With PBEsol, we obtain for a (11-20) slab of CdHg2ZnS4 (space group P3m1) (slab thickness = 8.1 Å) an ionisation energy of 5.86 eV.

Calculations on a (100) slab of Nb3AsP2 (space group Fdd2) (slab thickness = 3.6 Å) with PBEsol yield an ionisation energy of 4.51 eV.